wurtzite aluminium arsenide | HSE06@PBE | computed band gap 2.38 eV [lab value: AlAs (F-43m): band gap 2.2 eV (0 K)]
Ti2S3Se in P3m1 | rev-vdW-DF2 | V/N 19.9 Å^3/atom
Hf2MoRu3Si3 in Amm2 | DFT (r2SCAN) | density of states N(E) averaged over approximately EF ± 0.2 eV 0.554 states/eV per atom
BiSb3S6, freestanding sheet | revPBE (remark: doubtful: it includes the strain energy of another functional's geometry) | ΔEf -0.19 eV per atom
LaAg2 in Imma | DFT (r2SCAN) | V/N 24.3 Å^3/atom
WMoSSe3 in P3m1 | rSCAN (remark: doubtful: it includes the strain energy of another functional's geometry) | ΔEf -0.74 eV per atom
Ge3Si5 in Cm | GW (G0W0 from PBE) | computed minimum direct energy gap 1.377 eV
SnReSTe3 in P3m1 | rev-vdW-DF2 | V/N 24.9 Å^3/atom
Cs2SbNbO6 in P4/mmm | DFT-PBE | ΔEf -1.75 eV per atom
SrMgTi2O6 in P4mm | DFT (r2SCAN) | computed band gap 2.67 eV
InGaPSb in P3m1, at 3 GPa | DFT-PBEsol | a 4.154 angstrom | c lattice constant 6.852 angstrom | calculated density 5.468 g/cm3 | average nearest-neighbor distance 2.445 angstrom | shortest center-to-vertex distance in the In coordination polyhedron 2.532 angstrom | maximum first-shell bond length around indium 2.769 angstrom
Pb2SnNbO6 in P4/mmm, at 12 GPa | SevenNet-0 (machine-learned potential) | V/N 13.1 Å^3/atom